Simulation summary

Nb (space group Im-3m), (112)[-1-11] shear loading, all other σij = 0 by r²SCAN → strain energy (at 1.4% shear strain) 0.2 meV/atom
amorphous HfO2 with 6.7 OH per 100 Å² of surface, reaction MoCl5 → MoCl4* + Cl* at a full inhibitor layer of ethanol (bound by EtOH + OH* → C2H5O* + H2O; 5.9 per nm²), less one molecule per cell,, lateral cell area: 1.19 nm² by r²SCAN+rVV10 (remark: not checked against measurements; one patch of a glass that a learned potential made) → transition-state energy (relative to the separated reactants) 1.06 eV, shift of the transition-state energy by the inhibitor (inhibited less uninhibited surface, each at its best site) 3.64 eV
beta-Ga2O3 (space group C2/m), Al on Ga's site next to F on O's site, charge +1, on the Ga site with 6 O at 1.94 to 2.07 Å and the O site with 3 Ga at 1.84 to 1.94 Å, atom: Ga with 3 O at 1.80 to 1.82 Å and 1 F at 1.95 Å, 2.0 Å from the defect by PBEsol ΔSCF on r²SCAN geometries (remark: such values missed their lab check, which had only other elements) → core-level Ga 2p binding-energy shift (relative to the same site in the perfect crystal) 0.97 eV, core-level Ga 2p binding-energy shift (relative to the mean over Ga's sites in the perfect crystal) 1.04 eV
the gas-phase dissociative ionization e⁻ + Rh(Me-amd)(C2H4)2 → Rh(C2H4)2⁺ + Me-amd + 2 e⁻, Me-amd: N,N'-dimethylacetamidinato by r²SCAN-D4//ωB97X-D3(BJ) (remark: not checked against measurements; a ground state's spin is unsure) → thermochemical threshold energy at 0 K 10.09 eV
amorphous SiO2 with 4.1 OH per nm², reaction O-H* + MoO2Cl2 → O-MoO2Cl* + HCl at a full inhibitor layer of butylphosphonic acid (bound by BuPO3H2 + OH* → PC4H10O3* + H2O; 3.4 per nm²), less one molecule per cell,, 1.45 nm² cell by optB88-vdW//r²SCAN+rVV10 (remark: not checked against measurements; one patch of a glass that a learned potential made; the slab has a lower form) → reaction energy (from the separated reactants to the adsorbed products) -0.36 eV
a-MoO3 with 4.1 OH/nm² (Mo native oxide model), reaction butanal → butanal* (bound by its C and its O), 1.46 nm² supercell, gas pressure 10 Pa by transition-state theory on optB88-vdW//r²SCAN+rVV10 (remark: r2SCAN+rVV10 missed its lab check on sticking probabilities; a lower path may exist; one patch of a glass that a learned potential made; with estimated vibrations) → log10 of the rate constant of the reaction from the adsorbed state in s⁻¹ (250 °C) 0.4
single Al interstitial in bond-switching amorphous SiO2 of ordinary density, charge state 0, averaged over cells by DD-PBE0 on r²SCAN geometries (remark: not checked against measurements; the glass is a bond-switching model) → barrier to migrate 10 Å from its lowest site 2.74 eV
layered hexagonal (held flat) GaN with Er on 33.3% of the cation sites, stress-free, one quasi-random Ga32Er16N48 cell by r²SCAN (remark: the same calculation in HSE06 missed its lab check; 4f levels left out) → calculated band gap (counting any defect levels) 1.48 eV
GaN (wurtzite, P6_3mc), (0001) layer biaxially strained by -2% by PBEsol (remark: not checked against measurements) → static permittivity perpendicular to c (at fixed strain) 9.58, static permittivity along c (at fixed strain) 10.91
t-Hf0.5Zr0.5O2:Y (P42/nmc) with 12.5% Y on the cation sublattice and 3.12% charge-compensating V_O on the O sublattice, -2% biaxial strain relative to the polar phase's (001) plane, lowest-energy orientation for this phase, one Hf14Zr14Y4O62 SQS cell by r²SCAN+rVV10 (remark: not checked against measurements) → mean optical permittivity 4.79
first transition state in the aqueous cleavage of the Si-O bond of Si(OCH3)2(CH2CH2CH3)-OCH3 by OH⁻, 3 further explicit waters, etchant at 1 mol/L, associative path; at this point: Si-O forms by B3LYP-D4/C-PCM → Si-O distance (bond to the leaving group) 1.671 Å, magnitude of the imaginary frequency 162 cm-1, Si-O distance (forming bond) 2.431 Å, angle between the forming bond and the bond to the leaving group 79 degrees
reaction MoO* → Mo* + O* on Mo/Si-terminated tetragonal MoSi2(110) by rev-vdW-DF2 (remark: this method missed its lab check; only an estimate, as no saddle converged) → activation barrier from the adsorbed reactant 0.75 eV
BHOC(CH3)(CHC(CH3)(O)) adsorbate on Rh(211) by rev-vdW-DF2 (remark: this method missed its lab check; a bond is so stretched that an adsorbate may be little more than its pieces; some starts fell apart, so it may be short-lived) → formation energy (against BH3(g), H2O(g), CH4(g) and H2(g)) 1.29 eV
AlBr(a) → Al(a) + Br(a) dissociation step on the Mo(110) facet by RPBE//rev-vdW-DF2 (remark: an earlier saddle may be higher; the saddle is mainly another motion than the bond's breaking) → activation barrier from the adsorbed reactant 0.44 eV, energy of the transition state relative to the gas-phase reactant -1.97 eV
gaseous NiF2, name: nickel difluoride by ωB97M-V//ωB97X-D3(BJ) (remark: not checked against measurements; an electronic state is unsure) → anion vertical detachment energy 2.42 eV
diamond cubic Si (space group Fd-3m), Ge on Si's site next to interstitial Cr, charge +1, spin 5/2, about C2v symmetry, nucleus: Si with 4 Si at 2.35 to 2.42 Å and 1 Cr at 2.74 Å, 2.74 Å from the atom with the most spin by DD-PBE0 on HSE06 geometries (remark: the isotropic part lacks core polarization) → isotropic ²⁹Si hyperfine coupling a 1.94 MHz, axial ²⁹Si hyperfine coupling b (A∥ = a + 2b) -1.59 MHz
2H-WS2 (space group P63/mmc) with N replacing 2.08% of the S atoms (7.7×10²⁰ cm⁻³), neutral dopants periodically arranged in the layered bulk, cell fixed to the undoped r2SCAN+rVV10 one, spin-orbit interaction omitted by r²SCAN on r²SCAN+rVV10 geometries (remark: the same calculation in HSE06 missed its lab check) → optical effective mass along c (undoped host with as many holes in rigid bands) 0.957 m_e, optical effective mass perpendicular to c (undoped host with as many holes in rigid bands) 0.728 m_e
amorphous InGaZnO4 of low density (5.24 g/cm³), O atom (neighbours Ga at 1.79 Å (which has 4 O), Zn at 2.08 Å (4 O), In at 2.21 Å (6 O), In at 2.28 Å (5 O); 2.61 Å from the defect) at interstitial H (charge -1; as H on metal; nearest metals In at 1.8 Å, Zn at 2.0 Å, Zn at 2.4 Å, Zn at 2.5 Å and In at 3.2 Å) by r²SCAN (remark: such values missed their lab check; a learned potential made the glass; usually not the lowest form at this charge) → quadrupole coupling C_Q of ¹⁷O -3.90 MHz, field-gradient asymmetry η 0.28
ZrO2 in the tetragonal P42/nmc phase with 6.25% silicon substitution on the cation sublattice, 0% biaxial strain relative to the polar phase's (111) plane, lowest-energy orientation for this phase, one Zr30Si2O64 SQS cell by r²SCAN+rVV10 → mean Bader charge of Si 3.30 e, mean Bader charge of Zr 2.69 e, mean Bader charge of O -1.37 e
SiHI3 on the Si-terminated (111) surface of C54-phase TiSi2 by rev-vdW-DF2 (remark: this method missed its lab check; some starts fell apart, so it may be short-lived) → adsorption energy (negative if bound) -0.67 eV, formation energy (against HI(g), SiH4(g) and H2(g)) -2.69 eV
gaseous Si(CF3)F, name: fluoro(trifluoromethyl)silicon by ωB97M-V//ωB97X-D3(BJ) → change in the cation's energy on relaxing from the neutral's geometry -0.58 eV, change in the anion's energy on relaxing from the neutral's geometry -0.18 eV
a-Al2O3 (7.2 F/nm²), surface Al atom (bonded to F and 4 O, and to O of the adsorbate; 1.7 Å below the adsorbate-free surface's top heavy atom) beside intact adsorbed EtOH, at a coverage of 0.90/nm² by r²SCAN+rVV10 (remark: one small patch, and a learned potential made the glass; the surface is metastable, as it has a lower form) → bond length Al-F 1.82 Å, shortest bond length Al-O 1.84 Å, longest bond length Al-O 2.11 Å, bond length Al-O (to the adsorbate) 1.91 Å
gas-phase reaction GeMe3(NEtMe) → GeMe3(NHMe) + C2H4 by transition-state theory on ωB97M-V//PBE0-D3(BJ) (remark: not checked against measurements) → log10 of the high-pressure rate constant in s⁻¹ (200 °C) -15.5, log10 of the high-pressure rate constant in s⁻¹ (300 °C) -10.5, log10 of the high-pressure rate constant in s⁻¹ (400 °C) -6.9
monoclinic ZrO2 (space group P2_1/c), La substitutional on Zr, charge +2, spin 3/2, about C1 symmetry, nucleus: O with 3 Zr at 2.14 to 2.20 Å, 1 La at 2.38 Å and 1 O at 2.39 Å, 2.39 Å from the atom with the most spin by DD-PBE0 on HSE06 geometries (remark: a lower, rearranged state exists) → isotropic ¹⁷O hyperfine coupling a -2.26 MHz, axial ¹⁷O hyperfine coupling b (A∥ = a + 2b) -3.73 MHz, net spin on the atom (in its Voronoi cell) 0.062 electrons
cubic SrTiO3, Cr substitutional on Sr by r²SCAN → local moment on the Cr atom (charge 0, in its PAW sphere) 3.27 μB
TiN (space group Fm-3m), substitutional O on the N site at the coherent (111) twin boundary with the mirror plane on the cation layer by RPBE on r²SCAN geometries (remark: not checked against measurements; the reference site may not be converged) → segregation energy (on the site nearest the fault plane, negative if bound) -0.035 eV
Br-atom loss on electron ionization of gaseous InBr3(C2H4) (products: InBr2(C2H4)⁺ + Br + 2 e⁻) by r²SCAN-D4//ωB97X-D3(BJ) (remark: not checked against measurements) → thermochemical threshold energy at 0 K 10.40 eV
polar orthorhombic (Pca21) Hf0.5Zr0.5O2 with Pb on 3.12% of the cation sites and compensating vacancies on 1.56% of the O sites, stress-free, one quasi-random Zr16Hf15PbO63 cell, uniform polarization reversal with the polar and spacer layers swapping roles by r²SCAN+rVV10 (remark: another path to the same state is lower) → volume per cation site (at the transition state) 35.75 Å³, calculated band gap (at the transition state) 3.71 eV
freestanding (101)-oriented rutile SnO2 (P42/mnm) film 6 cation layers thick, clean slab by one-shot HSE06 on r²SCAN+rVV10 orbitals and geometries (remark: not checked against measurements; the k-mesh can miss a band edge) → ionisation energy (mean of both faces) 8.39 eV
MgO (space group Fm-3m), P on O's site, charge 0, spin 1/2, about D3d symmetry, nucleus: Mg with 6 O at 2.09 to 2.12 Å, 3.61 Å from the atom with the most spin, mean of 2 alike by PBEsol on HSE06 geometries → quadrupole coupling eQVzz/h of ²⁵Mg 0.48 MHz, net spin on the atom (in its Voronoi cell) -0.001 electrons
amorphous In-Ga-Zn-O (In:Ga:Zn = 1:3:6), In atom (bonded to 5 O; 3.65 Å from the defect) at an O vacancy (charge 0; the missing O was bonded to 2 In, 1 Ga and 1 Zn; nearest metals Zn at 1.8 Å, In at 1.8 Å, Ga at 2.3 Å, In at 2.6 Å and Zn at 3.3 Å) by r²SCAN (remark: such values missed their lab check, which had only other elements; a learned potential made the glass; it may ionize in a larger cell) → quadrupole coupling C_Q of ¹¹⁵In 221 MHz, field-gradient asymmetry η 0.51
two-atom system of uncharged B and Se in free space, lowest electronic state found, unrestricted calculation by scalar-relativistic r²SCAN → net number of unpaired spins (0.35 Å apart) 1, net number of unpaired spins (0.4 Å apart) 1, net number of unpaired spins (0.45 Å apart) 1, net number of unpaired spins (0.5 Å apart) 1, net number of unpaired spins (0.6 Å apart) 1, net number of unpaired spins (0.7 Å apart) 1